Relaxed structures from a DFT study of a neutral N atom on Si's site in clean Si(001)-2×1, strained by −1.5% in its plane

They can include metastable forms and reference structures, such as a clean host or a free molecule. Learned potentials proposed many of the starting structures, and made any amorphous part.

A slab (H32NSi223, net moment 1 μB), relaxed in r2SCAN+rVV10 with the first 64 atoms held:
256
Lattice="15.1441 0 0 0 15.1441 0 0 0 32.5" pbc="T T F"
H 1.122 1.893 6
H 2.664 1.893 6
H 4.908 1.893 6
H 6.45 1.893 6
H 8.694 1.893 6
H 10.236 1.893 6
H 12.48 1.893 6
H 14.022 1.893 6
H 1.122 5.679 6
H 2.664 5.679 6
H 4.908 5.679 6
H 6.45 5.679 6
H 8.694 5.679 6
H 10.236 5.679 6
H 12.48 5.679 6
H 14.022 5.679 6
H 1.122 9.465 6
H 2.664 9.465 6
H 4.908 9.465 6
H 6.45 9.465 6
H 8.694 9.465 6
H 10.236 9.465 6
H 12.48 9.465 6
H 14.022 9.465 6
H 1.122 13.251 6
H 2.664 13.251 6
H 4.908 13.251 6
H 6.45 13.251 6
H 8.694 13.251 6
H 10.236 13.251 6
H 12.48 13.251 6
H 14.022 13.251 6
Si 0 1.893 6.98
Si 3.786 1.893 6.98
Si 7.572 1.893 6.98
Si 11.358 1.893 6.98
Si 0 5.679 6.98
Si 3.786 5.679 6.98
Si 7.572 5.679 6.98
Si 11.358 5.679 6.98
Si 0 9.465 6.98
Si 3.786 9.465 6.98
Si 7.572 9.465 6.98
Si 11.358 9.465 6.98
Si 0 13.251 6.98
Si 3.786 13.251 6.98
Si 7.572 13.251 6.98
Si 11.358 13.251 6.98
Si 0 0 8.354
Si 3.786 0 8.354
Si 7.572 0 8.354
Si 11.358 0 8.354
Si 0 3.786 8.354
Si 3.786 3.786 8.354
Si 7.572 3.786 8.354
Si 11.358 3.786 8.354
Si 0 7.572 8.354
Si 3.786 7.572 8.354
Si 7.572 7.572 8.354
Si 11.358 7.572 8.354
Si 0 11.358 8.354
Si 3.786 11.358 8.354
Si 7.572 11.358 8.354
Si 11.358 11.358 8.354
Si 1.896 0 9.718
Si 5.688 0 9.733
Si 9.465 0 9.722
Si 13.254 0 9.727
Si 1.894 3.782 9.714
Si 5.689 3.792 9.73
Si 13.252 3.787 9.725
Si 1.893 7.572 9.714
Si 5.671 7.572 9.713
Si 9.472 7.572 9.714
Si 13.252 7.572 9.724
Si 1.894 11.362 9.714
Si 5.688 11.352 9.73
Si 13.252 11.357 9.726
Si 9.445 3.833 9.759
Si 9.445 11.311 9.759
Si 1.91 1.893 11.084
Si 5.703 1.902 11.101
Si 9.479 1.909 11.081
Si 13.265 1.894 11.099
Si 1.883 5.675 11.073
Si 5.682 5.696 11.099
Si 13.242 5.681 11.098
Si 5.682 9.449 11.099
Si 1.883 9.469 11.073
Si 13.242 9.463 11.098
Si 5.703 13.243 11.101
Si 9.479 13.236 11.081
Si 13.265 13.25 11.099
Si 1.91 13.251 11.084
Si 9.401 5.756 11.168
Si 9.401 9.388 11.168
Si 3.771 5.68 12.438
Si 3.771 9.465 12.437
Si 0.027 1.893 12.46
Si 3.8 1.896 12.458
Si 11.366 1.898 12.462
Si 7.607 1.967 12.466
Si 0.008 5.678 12.457
Si 11.345 5.69 12.468
Si 0.008 9.465 12.457
Si 11.345 9.454 12.468
Si 3.8 13.249 12.459
Si 7.607 13.177 12.466
Si 11.366 13.247 12.462
Si 0.027 13.251 12.46
Si 7.481 5.993 12.579
Si 7.481 9.151 12.579
N 7.186 7.572 13.463
Si 0.038 0 13.83
Si 3.8 0 13.826
Si 7.616 0 13.813
Si 11.368 0 13.829
Si 0.045 3.787 13.829
Si 3.81 3.794 13.821
Si 11.373 3.793 13.833
Si 7.614 3.937 13.827
Si 0.062 7.571 13.825
Si 3.843 7.573 13.8
Si 11.376 7.572 13.845
Si 7.614 11.206 13.827
Si 0.045 11.356 13.829
Si 3.81 11.351 13.821
Si 11.373 11.352 13.833
Si 5.957 7.572 14.828
Si 1.922 0 15.224
Si 5.716 0 15.16
Si 9.489 0 15.225
Si 13.276 0 15.174
Si 1.935 3.788 15.22
Si 5.724 3.787 15.166
Si 9.497 3.807 15.229
Si 13.288 3.788 15.174
Si 1.963 7.572 15.212
Si 13.299 7.572 15.18
Si 9.497 11.337 15.229
Si 1.935 11.356 15.22
Si 5.724 11.357 15.166
Si 13.288 11.356 15.174
Si 9.591 7.571 15.332
Si 5.829 5.759 16.392
Si 5.829 9.385 16.392
Si 5.73 1.891 16.522
Si 13.292 1.894 16.534
Si 13.316 5.679 16.537
Si 13.316 9.465 16.537
Si 13.292 13.25 16.534
Si 5.73 13.253 16.521
Si 1.937 1.895 16.603
Si 9.502 1.9 16.599
Si 1.964 5.686 16.595
Si 9.551 5.668 16.644
Si 1.964 9.458 16.595
Si 9.55 9.475 16.643
Si 1.937 13.249 16.603
Si 9.502 13.244 16.599
Si 3.953 5.729 17.846
Si 3.952 9.414 17.846
Si 0.008 1.896 17.939
Si 3.878 1.893 17.926
Si 7.58 1.894 17.939
Si 11.437 1.896 17.939
Si 0.035 5.681 17.939
Si 7.596 5.684 17.923
Si 0.035 9.464 17.939
Si 7.595 9.461 17.923
Si 0.008 13.249 17.939
Si 11.437 13.247 17.939
Si 3.878 13.25 17.926
Si 7.58 13.25 17.939
Si 11.483 5.672 17.969
Si 11.482 9.471 17.968
Si 3.917 3.823 19.245
Si 3.917 11.32 19.245
Si 0.018 0 19.308
Si 3.927 -0.001 19.302
Si 7.591 0 19.309
Si 11.489 -0.001 19.309
Si 7.546 3.793 19.302
Si 11.463 3.777 19.329
Si 15.127 3.789 19.312
Si 0.032 7.572 19.314
Si 3.949 7.572 19.283
Si 7.604 7.572 19.302
Si 11.511 7.572 19.328
Si 7.546 11.351 19.302
Si 11.463 11.366 19.328
Si 15.127 11.356 19.312
Si 1.96 3.805 20.523
Si 2.001 7.572 20.548
Si 1.96 11.339 20.523
Si 1.981 0 20.554
Si 9.546 -0.001 20.567
Si 9.495 3.79 20.563
Si 9.555 7.572 20.568
Si 9.495 11.353 20.563
Si 5.765 0 20.79
Si 13.336 0 20.793
Si 5.708 3.792 20.779
Si 13.293 3.781 20.807
Si 5.777 7.572 20.785
Si 13.353 7.572 20.807
Si 5.708 11.351 20.779
Si 13.292 11.362 20.807
Si 1.972 1.908 21.883
Si 9.524 1.895 21.913
Si 1.967 5.679 21.901
Si 9.528 5.679 21.919
Si 1.967 9.465 21.901
Si 9.527 9.464 21.919
Si 1.972 13.236 21.883
Si 9.524 13.248 21.914
Si 5.74 1.899 22.194
Si 13.319 1.888 22.213
Si 5.744 5.68 22.2
Si 13.318 5.677 22.216
Si 5.745 9.464 22.2
Si 13.318 9.467 22.216
Si 5.74 13.245 22.194
Si 13.319 13.255 22.213
Si 0.185 2.009 23.448
Si 0.185 13.133 23.448
Si 3.748 1.789 23.453
Si 11.317 1.783 23.468
Si 7.732 2.009 23.464
Si 0.178 5.563 23.462
Si 7.735 5.565 23.47
Si 3.752 5.792 23.464
Si 11.319 5.793 23.475
Si 3.752 9.353 23.463
Si 11.319 9.354 23.474
Si 0.178 9.579 23.46
Si 7.735 9.577 23.47
Si 7.732 13.134 23.464
Si 3.748 13.357 23.453
Si 11.317 13.363 23.469
Si 1.076 -0.001 24.187
Si 8.615 -0.001 24.203
Si 2.857 3.79 24.206
Si 10.426 3.788 24.213
Si 1.067 7.571 24.201
Si 8.623 7.571 24.212
Si 2.857 11.356 24.206
Si 10.426 11.359 24.213
Si 3.278 0.001 24.941
Si 10.826 0.001 24.961
Si 0.647 3.782 24.962
Si 8.213 3.785 24.968
Si 3.275 7.573 24.959
Si 10.834 7.573 24.971
Si 0.647 11.359 24.962
Si 8.213 11.358 24.968

A slab (H32NSi223, net moment 1 μB), relaxed in r2SCAN+rVV10 with the first 64 atoms held:
256
Lattice="15.1441 0 0 0 15.1441 0 0 0 32.5" pbc="T T F"
H 1.122 1.893 6
H 2.664 1.893 6
H 4.908 1.893 6
H 6.45 1.893 6
H 8.694 1.893 6
H 10.236 1.893 6
H 12.48 1.893 6
H 14.022 1.893 6
H 1.122 5.679 6
H 2.664 5.679 6
H 4.908 5.679 6
H 6.45 5.679 6
H 8.694 5.679 6
H 10.236 5.679 6
H 12.48 5.679 6
H 14.022 5.679 6
H 1.122 9.465 6
H 2.664 9.465 6
H 4.908 9.465 6
H 6.45 9.465 6
H 8.694 9.465 6
H 10.236 9.465 6
H 12.48 9.465 6
H 14.022 9.465 6
H 1.122 13.251 6
H 2.664 13.251 6
H 4.908 13.251 6
H 6.45 13.251 6
H 8.694 13.251 6
H 10.236 13.251 6
H 12.48 13.251 6
H 14.022 13.251 6
Si 0 1.893 6.98
Si 3.786 1.893 6.98
Si 7.572 1.893 6.98
Si 11.358 1.893 6.98
Si 0 5.679 6.98
Si 3.786 5.679 6.98
Si 7.572 5.679 6.98
Si 11.358 5.679 6.98
Si 0 9.465 6.98
Si 3.786 9.465 6.98
Si 7.572 9.465 6.98
Si 11.358 9.465 6.98
Si 0 13.251 6.98
Si 3.786 13.251 6.98
Si 7.572 13.251 6.98
Si 11.358 13.251 6.98
Si 0 0 8.354
Si 3.786 0 8.354
Si 7.572 0 8.354
Si 11.358 0 8.354
Si 0 3.786 8.354
Si 3.786 3.786 8.354
Si 7.572 3.786 8.354
Si 11.358 3.786 8.354
Si 0 7.572 8.354
Si 3.786 7.572 8.354
Si 7.572 7.572 8.354
Si 11.358 7.572 8.354
Si 0 11.358 8.354
Si 3.786 11.358 8.354
Si 7.572 11.358 8.354
Si 11.358 11.358 8.354
Si 1.897 0.009 9.728
Si 5.678 0.001 9.727
Si 9.466 0.002 9.719
Si 13.247 0.009 9.735
Si 1.895 3.787 9.723
Si 5.679 3.787 9.727
Si 9.465 3.787 9.719
Si 13.249 3.787 9.73
Si 1.895 7.571 9.723
Si 5.68 7.571 9.727
Si 9.465 7.571 9.719
Si 13.249 7.571 9.73
Si 1.897 11.348 9.729
Si 5.678 11.357 9.727
Si 9.466 11.356 9.72
Si 13.247 11.351 9.734
Si 1.905 1.906 11.108
Si 5.677 1.896 11.102
Si 9.466 1.896 11.088
Si 13.238 1.906 11.12
Si 1.897 5.679 11.093
Si 5.681 5.679 11.102
Si 9.464 5.679 11.087
Si 13.247 5.679 11.107
Si 1.908 9.45 11.109
Si 5.678 9.462 11.102
Si 9.467 9.462 11.088
Si 13.239 9.454 11.118
Si 1.892 13.251 11.084
Si 5.678 13.251 11.098
Si 9.466 13.251 11.083
Si 13.251 13.252 11.099
Si 0.006 1.899 12.47
Si 3.799 1.918 12.498
Si 7.579 1.889 12.46
Si 11.328 1.917 12.497
Si 0.008 5.679 12.465
Si 3.786 5.679 12.474
Si 7.582 5.678 12.467
Si 11.342 5.679 12.474
Si 3.802 9.438 12.5
Si 11.331 9.444 12.495
Si 0.008 9.459 12.469
Si 7.58 9.468 12.46
Si 0.007 13.252 12.463
Si 3.776 13.251 12.461
Si 7.581 13.251 12.458
Si 11.35 13.252 12.462
Si 0.007 0.002 13.834
Si 3.768 0.001 13.834
Si 11.339 0.002 13.835
Si 0.014 3.792 13.841
Si 7.588 3.78 13.832
Si 0.009 7.566 13.84
Si 7.583 7.577 13.832
Si 0.015 11.357 13.833
Si 3.776 11.357 13.833
Si 7.591 11.36 13.829
Si 11.348 11.359 13.835
Si 7.582 15.142 13.83
Si 3.813 3.823 13.889
Si 11.313 3.822 13.887
Si 3.81 7.532 13.892
Si 11.31 7.54 13.882
Si 1.886 0.001 15.23
Si 13.244 0.003 15.178
Si 1.901 3.789 15.236
Si 13.247 3.792 15.187
Si 1.895 7.569 15.235
Si 13.241 7.569 15.185
Si 1.896 11.357 15.229
Si 5.685 11.361 15.169
Si 9.469 11.363 15.228
Si 13.255 11.358 15.178
Si 5.675 15.14 15.171
Si 9.459 15.142 15.229
Si 5.748 3.83 15.252
Si 9.405 3.825 15.302
Si 5.743 7.521 15.257
Si 9.403 7.537 15.295
Si 5.68 1.89 16.529
Si 13.248 1.895 16.541
Si 13.194 5.681 16.544
Si 5.679 9.467 16.525
Si 13.249 9.465 16.54
Si 5.675 13.25 16.531
Si 13.249 13.252 16.535
Si 1.891 1.893 16.613
Si 9.466 1.89 16.609
Si 1.935 5.68 16.609
Si 1.891 9.465 16.611
Si 9.467 9.468 16.607
Si 1.889 13.251 16.608
Si 9.464 13.252 16.613
Si 5.95 5.67 16.734
Si 9.203 5.684 16.781
Si 3.826 1.895 17.939
Si 15.104 1.895 17.947
Si 7.534 1.992 17.923
Si 3.915 5.677 17.949
N 7.538 5.679 17.914
Si 15.1 5.68 17.939
Si 7.533 9.368 17.917
Si 3.826 9.46 17.937
Si 11.395 9.461 17.949
Si 15.105 9.466 17.946
Si 7.528 13.249 17.934
Si 3.82 13.251 17.938
Si 11.397 13.254 17.944
Si 15.103 13.251 17.942
Si 11.394 1.898 17.951
Si 11.295 5.682 17.96
Si 7.506 4.062 19.107
Si 7.55 7.295 19.096
Si 3.864 0 19.307
Si 7.536 0.047 19.294
Si 11.441 0.002 19.319
Si 15.107 -0.001 19.313
Si 3.812 3.79 19.308
Si 11.396 3.793 19.322
Si 15.061 3.793 19.311
Si 3.858 7.566 19.308
Si 11.441 7.568 19.324
Si 15.107 7.568 19.31
Si 7.49 11.307 19.293
Si 3.819 11.354 19.304
Si 11.396 11.36 19.312
Si 15.062 11.36 19.315
Si 9.394 3.861 20.489
Si 9.436 7.504 20.477
Si 9.431 11.362 20.548
Si 9.481 0.004 20.554
Si 1.861 3.789 20.567
Si 1.914 7.562 20.567
Si 1.868 11.354 20.565
Si 1.917 15.14 20.566
Si 5.696 3.858 20.696
Si 5.758 7.496 20.691
Si 5.715 0.006 20.773
Si 13.227 3.796 20.8
Si 13.287 7.566 20.801
Si 5.656 11.349 20.771
Si 13.224 11.358 20.799
Si 13.284 15.143 20.802
Si 9.403 1.934 21.835
Si 9.415 9.43 21.824
Si 1.881 1.892 21.905
Si 1.89 5.675 21.922
Si 9.469 5.687 21.922
Si 1.885 9.458 21.905
Si 1.901 13.246 21.912
Si 9.457 13.253 21.909
Si 5.709 1.937 22.121
Si 5.711 9.417 22.117
Si 13.258 1.9 22.199
Si 5.677 5.68 22.189
Si 13.257 5.682 22.222
Si 13.248 9.46 22.202
Si 5.691 13.249 22.179
Si 13.264 13.249 22.216
Si 3.71 1.817 23.4
Si 11.22 1.826 23.384
Si 7.664 2.016 23.424
Si 3.711 9.326 23.404
Si 11.209 9.333 23.385
Si 7.671 9.543 23.413
Si 3.706 13.369 23.44
Si 0.106 2.005 23.472
Si 0.109 5.565 23.482
Si 7.665 5.559 23.46
Si 3.689 5.798 23.458
Si 11.257 5.813 23.473
Si 0.104 9.568 23.465
Si 0.125 13.137 23.469
Si 7.666 13.13 23.454
Si 11.254 13.359 23.451
Si 1.009 0.005 24.204
Si 8.531 0.003 24.168
Si 2.809 3.794 24.192
Si 10.346 3.812 24.183
Si 1.006 7.57 24.205
Si 8.566 7.556 24.191
Si 2.855 11.345 24.164
Si 10.363 11.347 24.172
Si 3.243 0.027 24.912
Si 10.744 0.044 24.871
Si 8.138 3.776 24.95
Si 3.226 7.585 24.946
Si 0.648 11.345 24.942
Si 8.15 11.323 24.91
Si 0.603 3.781 24.969
Si 10.774 7.603 24.954
